First-principles data

Compound	Symmetry	Theory	max. atomic moment [μ_B]	Volume magnetization μ0M [T]	Energy gain of the FM state over the most stable alternative spin configuration [meV per magnetic atom]
monoclinic Cs2Cr3S4	Cm, no. 8	DFT (r2SCAN)	3.19	0.00	-175